First-principles data

Cu3Cd2Zn2Al3Te8Se2 (space group C2) by r²SCAN -> bulk modulus 52 GPa
BaTaO3 (space group Pm-3m) by r²SCAN -> shear modulus 101 GPa, tensile modulus 258 GPa
In4Nb3O6 (space group P-6m2) by a learned potential, on slabs that it relaxed and DFT didn't -> area-weighted surface energy of the Wulff shape (MLIP-relaxed slabs, no DFT relaxation) 0.94 J/m^2, Wulff area fraction of the main facet family from slabs relaxed with a machine-learning potential but not with DFT 50 %, equilibrium morphology flatness from MLFF-optimised slabs without DFT re-optimisation 2.5, elongation of the equilibrium crystal shape from slabs relaxed with a machine-learned potential rather than DFT 1, equilibrium morphology sphericity (slabs optimised by ML potential, not by DFT) 0.82
FeAlN (space group P4/mmm) by r²SCAN -> crystal density 5.50 g/cm^3, energy above the convex hull of competing phases 345 meV atom⁻¹, cohesive energy per atom 5.09 eV atom⁻¹, D(EF) 0.28 per eV per atom
Ti2CN (space group Pmma) by r²SCAN -> magnetic moment 0.00 μB per atom
PdPtBi2Sb2 (space group P21) by r²SCAN -> magnetic moment 0.00 μB per atom
LiGaAl2As2Se2 (space group P-4m2) by r²SCAN+rVV10 -> shear modulus 29 GPa, tensile modulus 74 GPa
Zr4Ta4N11 (space group C2/m), interstitial He by r²SCAN (remark: in a cell of 38 atoms) -> single-atom helium binding energy in the host -0.79 eV, volume occupied by a single inserted He atom 1.5 Å^3
Ga28As6P21N (space group R3) by r²SCANh -> calculated band gap including spin-orbit coupling 1.87 eV, crystal density 4.49 g/cm^3, energy above the convex hull of competing phases 29 meV atom⁻¹
Ho3Ni6Ge2 (space group Im-3m), compare: mixture by LDA (remark: 4f levels left out) -> V_LDA 14.43 Å^3/atom, E_f (LDA) -0.662 eV atom⁻¹
Ni16CuGa15 (space group Fm-3m) by r²SCAN -> enthalpy of formation -0.35 eV atom⁻¹
(0 0 1) Li2CuAsS4 surface (space group I-4) by r²SCAN -> surface formation energy 0.47 J/m^2
CaZrSb2 (space group P-3m1) by r²SCAN -> crystal density 5.39 g/cm^3, energy above the convex hull of competing phases 28 meV atom⁻¹, cohesive energy per atom 4.18 eV atom⁻¹, D(EF) 0.33 per eV per atom
CrTi2N3 (space group C2/m) by r²SCAN -> maximum local moment m_max 2.17 μB, μ_0M_s 0.00 T, magnitude of the spin polarization at the Fermi level 0.00 %, FM stabilisation energy against the most favourable competing order -9 meV per magnetic atom
Sr3Mg5Se8 (space group R-3m) by r²SCAN -> high-frequency dielectric constant ε∞ (r2SCAN) 5.50
Na8HgTe4 (space group P4/mmm) by a fit to the RPA's screening (on r²SCAN's bands) -> inverse screening length μ 1.02 Å⁻¹